DFT results

Si on O's site in cubic La2O3 (space group Ia-3) was studied in r2SCAN meta-GGA (remark: this charge state isn't settled), where its μ_Si in the PAW sphere at defect charge state q = +5 equals 0.00 μ_B and its μ_Si in the PAW sphere at defect charge state q = +3 equals 0.01 μ_B.